the reaction CH3C(CH2)CH2* → CH3C(CH)CH2* + H* on Al-terminated Al3Ta(110) by RPBE//rev-vdW-DF2 -> activation barrier from the adsorbed reactant 1.47 eV
ionization of aqueous C6H6O to C6H5O⁻ and H⁺, ligand, in any protonation state: phenolate by ωB97M-V/C-PCM//B3LYP-D4 with no outer waters and a literature proton hydration energy (remark: the same calculation in ωB97M-V/SMD missed its lab check) -> pKa at 25 °C 16.8
hydrogen at the coincidence-lattice interface of molybdenum (110) with the nitrogen-terminated (0001) face of WC-type TaN, 1.05 nm² of interface per solute atom, surface cell ratio 15:14, relative rotation 0.4°, residual TaN strain 1.4% / -0.7% by PBEsol (remark: the same calculation in r2SCAN missed its lab check; an idealized interface, with no sites tried inside the TaN; the fracture surfaces are metastable) -> Rice-Wang change in the work of separation per solute atom (negative if embrittling) (solute on the TaN fracture surface) -0.94 eV
splitting of CH2CCHCCH* into CH2CCHC* and CH* on the (010) face of NiSi terminated by nickel and silicon (b the shortest axis, c the longest) by optB88-vdW//rev-vdW-DF2 (remark: the same calculation in rev-vdW-DF2 missed its lab check) -> activation barrier from the adsorbed reactant 1.61 eV, energy of the transition state relative to the gas-phase reactant -2.68 eV
amorphous HfO2 surface bearing 6.7 OH groups per nm², reaction [C4H9S]* + HfCp2Cl2 → Cl* + [C4H9S]Hf(C5H5)2Cl (HfCp2Cl2 = dichlorobis(cyclopentadienyl)hafnium) at a full inhibitor layer of butanethiol (bound by BuSH + OH* → C4H9S* + H2O; 3.3 per nm²), less one molecule per cell,, simulation cell cross-section 1.19 nm² by optB88-vdW//r2SCAN+rVV10 (remark: not checked against measurements; one patch of a glass that a learned potential made) -> reaction energy (from the separated reactants to the separated products) 0.66 eV
dissociation step CNH(ad) → NH(ad) + C(ad) on a C54-TiSi2(131) slab terminated by Si and Ti atoms (lattice constants a < b < c) by harmonic transition-state theory on r2SCAN+rVV10//rev-vdW-DF2 (remark: the same calculation in rev-vdW-DF2 missed its lab check on barriers) -> log10 of the forward rate constant in s⁻¹ (200 °C) 0.2, log10 of the forward rate constant in s⁻¹ (300 °C) 2.5, log10 of the forward rate constant in s⁻¹ (400 °C) 4.2
(101)-oriented α-cristobalite SiO2 with a single-silanol surface concentration of 4.9 × 10¹⁴ cm⁻², N atom (in C4H12N2Si; bonded to 2 C and Si) of the adsorbed product of the step O-SiH(NMe2)2* + H → O-Si(NMe2)2* + H2 (earlier: SiH(NMe2)3 binds at O-H and loses NMe2 as HNMe2), at a coverage of 0.61/nm² by r2SCAN ΔSCF on r2SCAN+rVV10 geometries (remark: not checked against measurements; the product may have lower forms) -> core-level N 1s binding-energy shift (relative to N bonded to 2 C and Si in gaseous SiH(NMe2)3) 0.38 eV, initial-state part of the N 1s shift (relative to N bonded to 2 C and Si in gaseous SiH(NMe2)3) 1.15 eV, final-state (screening) part of the N 1s shift (relative to N bonded to 2 C and Si in gaseous SiH(NMe2)3) -0.77 eV
a-WO3 surface (4.1 OH nm⁻²) representing the native oxide of tungsten, reaction SiMe3(NMe2) → SiMe3* + NMe2* (SiMe3(NMe2) = (dimethylamino)trimethylsilane), 1.46 nm² surface unit cell, gas-phase pressure of 10 Pa by transition-state theory on r2SCAN+rVV10 (remark: this method missed its lab check on sticking probabilities; one patch of a glass that a learned potential made; the product can fall back, so it assumes a further step that takes 1 s; with estimated vibrations) -> log10 of the net rate per site in s⁻¹, ignoring competing reactions (150 °C) -3.9, log10 of the net rate per site in s⁻¹, ignoring competing reactions (250 °C) -4.1, log10 of the net rate per site in s⁻¹, ignoring competing reactions (350 °C) -5.6, log10 of the net rate per site in s⁻¹, ignoring competing reactions (450 °C) -6.8